Computed values

Nb$_{2}$Pd$_{3}$Se$_{8}$ [Pbam], under an applied pressure of 6 GPa by PBEsol → longest distance from Pd to its first shell of neighbours 2.458 Å, change in volume -11.87 %
PdSeS [Pca21], -1.5% uniaxial strain along [010] by rev-vdW-DF2 → longest distance from Pd to its first shell of neighbours 2.482 Å, mean transverse strain 0.260 %
NiPdGeSi [Pmn2$_{1}$] by PBE → longest distance from Pd to its first shell of neighbours 2.958 Å
NiPd$_{2}$CoGe$_{4}$ [Pm], ε$_{biax}$ = -1% in the (001) plane by PBE → longest distance from Pd to its first shell of neighbours 2.944 Å, strain normal to the (001) plane 1.068 %
Pt$_{3}$PdSi$_{4}$ [Amm2] by PBEsol → longest distance from Pd to its first shell of neighbours 2.542 Å
Pt3Pd3GeSi2 [Amm2], -1.2% biaxial strain in the (001) plane by PBEsol → longest distance from Pd to its first shell of neighbours 2.839 Å, strain normal to the (001) plane 2.214 %
ZnPdMg$_{4}$ [C2/m], -0.5% strain applied along the [010] axis by PBE → longest distance from Pd to its first shell of neighbours 2.766 Å
Pd2Ag7Cu3Sn4 [Pm], -3.6% uniaxial strain along [001] by PBEsol → longest distance from Pd to its first shell of neighbours 3.083 Å, mean transverse strain 1.571 %
Pd$_{4}$GeSi$_{3}$ [Pm], ε$_{biax}$ = -1% in the (010) plane by r2SCAN → longest distance from Pd to its first shell of neighbours 2.973 Å, strain normal to the (010) plane 1.329 %
Pt3PdGeSi3 [Pm], -0.5% biaxial strain in the (010) plane by r2SCAN → longest distance from Pd to its first shell of neighbours 2.990 Å, strain normal to the (010) plane 0.546 %
Ni$_{7}$Pd [P2/m], ε$_{biax}$ = +1.5% in the (001) plane by PBEsol → longest distance from Pd to its first shell of neighbours 2.555 Å, strain normal to the (001) plane -0.986 %
PdNiSi2 [Pmn21] by LDA → longest distance from Pd to its first shell of neighbours 2.784 Å
B19 PdTi [Pmma], +1.5% strain applied along the [010] axis by PBE → longest distance from Pd to its first shell of neighbours 2.934 Å, mean transverse strain -0.406 %
NiPd$_{3}$Ge$_{2}$Si$_{2}$ [Pm], ε$_{biax}$ = +1% in the (001) plane by PBEsol → longest distance from Pd to its first shell of neighbours 2.934 Å, strain normal to the (001) plane -1.062 %
Ni$_{2}$Pd$_{3}$PtFe$_{2}$ [Amm2] by PBEsol → longest distance from Pd to its first shell of neighbours 2.758 Å
Sn$_{8}$AuPd [C222], ε$_{biax}$ = -0.75% in the (001) plane by r2SCAN → longest distance from Pd to its first shell of neighbours 2.811 Å, strain normal to the (001) plane 0.558 %
PdPt$_{2}$IrSi$_{4}$ [Pm], ε$_{biax}$ = -1% in the (001) plane by r2SCAN → longest distance from Pd to its first shell of neighbours 2.938 Å, strain normal to the (001) plane 0.873 %
Pd5In3 [Pbam], +1% biaxial strain in the (010) plane by PBE → longest distance from Pd to its first shell of neighbours 3.379 Å, strain normal to the (010) plane -0.964 %
CoPdLa$_{2}$Si$_{4}$ [Amm2], under an applied pressure of 8 GPa by PBEsol → longest distance from Pd to its first shell of neighbours 2.449 Å, change in volume -6.281 %
NiPd$_{2}$PtSi$_{4}$ [Pm], under an applied pressure of 6 GPa by PBEsol → longest distance from Pd to its first shell of neighbours 2.814 Å, change in volume -3.060 %
MnP-type PdSi [Pnma], ε$_{biax}$ = +1.5% in the (010) plane by PBEsol → longest distance from Pd to its first shell of neighbours 2.908 Å, strain normal to the (010) plane -2.590 %
Zr2Pd5Zn5 [Cm], +0.8% biaxial strain in the (001) plane by PBE → longest distance from Pd to its first shell of neighbours 3.242 Å, strain normal to the (001) plane -1.004 %
NiPd$_{5}$Co$_{10}$ [Pm], +1% strain applied along the [001] axis by PBEsol → longest distance from Pd to its first shell of neighbours 2.697 Å, mean transverse strain -0.267 %
Pd$_{2}$CoTi$_{3}$Ge$_{3}$ [Amm2], +1% strain applied along the [100] axis by PBE → longest distance from Pd to its first shell of neighbours 3.110 Å, mean transverse strain -0.369 %
NiPdCoMn [Pmm2], ε$_{biax}$ = -3% in the (001) plane by PBE → longest distance from Pd to its first shell of neighbours 2.825 Å, strain normal to the (001) plane 2.870 %
Ni$_{2}$Pd$_{3}$Co [C2/m], -1.5% strain applied along the [001] axis by LDA → longest distance from Pd to its first shell of neighbours 2.646 Å, mean transverse strain 0.493 %
PdPtCo$_{2}$ [Pmmm] by PBEsol → longest distance from Pd to its first shell of neighbours 2.641 Å
Pd4GeSi [Pmmn], at 4 GPa by r2SCAN → longest distance from Pd to its first shell of neighbours 2.877 Å, change in volume -2.265 %
Co6Pd [C2/m], +2.4% biaxial strain in the (001) plane by PBEsol → longest distance from Pd to its first shell of neighbours 2.571 Å, strain normal to the (001) plane -2.455 %
NiPdPtFe [Pmmm] by PBE → longest distance from Pd to its first shell of neighbours 2.726 Å
PdAuSn6Bi2 [P2], -1.2% biaxial strain in the (100) plane by PBEsol → longest distance from Pd to its first shell of neighbours 2.870 Å, strain normal to the (100) plane 1.392 %
PdRuCo8 [P2/m], -2% biaxial strain in the (010) plane by PBEsol → longest distance from Pd to its first shell of neighbours 2.568 Å, strain normal to the (010) plane 1.485 %